DFT results

Compound & System & Theory & Remark & Result \\
\hline
TiN(111) covered by 2/3 ML O + 1/3 ML OH, both on the N sites that continue the bulk lattice & S atom (in F4S, which has no bond to the surface; bonded to 4 F) of reacted SF6 (split into F4S (with no bond to the surface) and 2 × F (on Ti)), adsorbed at an areal density of 1.08/nm² & r2SCAN ΔSCF on r2SCAN+rVV10 geometries & its lab check passed, but had no case like this; an idealized termination; other products may be lower; a charge-transfer final state, so the main line may lie higher & S 2p3/2 XPS peak position on a Fermi-referenced binding-energy scale calibrated with one measured line 168.41 eV \\
overlayer of CH3 species on the ScSi(010) slab terminated by both Sc and Si atoms (bulk axes c < a < b) & 1.16 nm² surface supercell & RPBE//rev-vdW-DF2 & not checked against measurements; the surface itself rearranges; at best metastable in rev-vdW-DF2; the program warned about an electronic state & mean adsorption energy per adsorbate at 12.0 per nm² (negative values mean binding) -0.77 eV \\
gaseous Al(C2H5)2(dmap) & dmap: 1-dimethylamino-2-propoxide & PBE0-D3(BJ) & - & μ_D 4.61 D; HOMO energy -6.19 eV; computed frontier orbital energy gap 5.80 eV; zero-point vibrational energy (ZPVE) 796.5 kJ mol⁻¹; standard entropy S° at 298 K 527 J/(mol K) \\
solution-phase equilibrium [NbOF3(OH)(H2O)]⁻ ⇄ [NbOF3(OH)2]²⁻ + H⁺ (solvent: water) & - & ωB97M-V/SMD//B3LYP-D4 with 12 explicit outer waters & this method missed its lab check; the method's mean absolute error on like measurements is 1.6 log units & −log K_a at 25 °C 6.1; standard Gibbs free energy of reaction at 25 °C 34.7 kJ mol⁻¹ \\
OH-terminated amorphous SiO2 (4.1 OH nm⁻²) & reaction O-H* + HfCp(NMe2)3 → O-Hf(C5H5)(NMe2)2* + HNMe2 (HfCp(NMe2)3 = (cyclopentadienyl)tris(dimethylamido)hafnium) at a full inhibitor layer of (dimethylamino)trimethylsilane (bound by SiMe3(NMe2) + H* → SiC3H9* + C2H7N; 2.8 per nm²), 1.45 nm² surface unit cell & HSE06-D3(BJ)//r2SCAN+rVV10 & not checked against measurements; one patch of a glass that a learned potential made; the slab has a lower form & energy of the separated products relative to the separated reactants 0.55 eV \\
gas-phase reaction GaMe3 → GaMe2 + Me & - & a collision-limit estimate on ωB97M(2)//PBE0-D3(BJ) & not checked against measurements & upper bound on log10(k∞/s⁻¹) at 200 °C -17.3; upper bound on log10(k∞/s⁻¹) at 300 °C -11.1; upper bound on log10(k∞/s⁻¹) at 400 °C -6.7 \\
amorphous HfO2 on monolayer MoS2 & O atom (bonded to 4 Hf at 2.09 to 2.43 Å; 2.6 Å from the defect's centre; 3.0 Å into the amorphous HfO2 from the interface) at an O dangling bond (backed by two Hf) (charge -1; 1.2 Å into the amorphous HfO2 from the interface) in a stack & HSE06 on HSE06+D3(BJ) geometries & one small model of the interface & ground-state O partial charge from intrinsic atomic orbitals -0.80 e \\
short-circuited capacitor of tetragonal P4mm BaTiO3(001) with Co-terminated CoAl(001) electrodes & thickness 17 cation planes, terminated by TiO2, CoAl in the CsCl structure strained to match the ferroelectric, abrupt junctions, single-domain state, plane 1 at the interface that P points away from & r2SCAN+rVV10 & not checked against measurements & out-of-plane polar offset Δz(cation–anion) at cation plane 7 0.12 angstrom; out-of-plane polar offset Δz(cation–anion) at cation plane 8 0.10 angstrom; out-of-plane polar offset Δz(cation–anion) at cation plane 9 0.12 angstrom; out-of-plane polar offset Δz(cation–anion) at cation plane 10 0.10 angstrom; out-of-plane polar offset Δz(cation–anion) at cation plane 11 0.12 angstrom; out-of-plane polar offset Δz(cation–anion) at cation plane 12 0.10 angstrom \\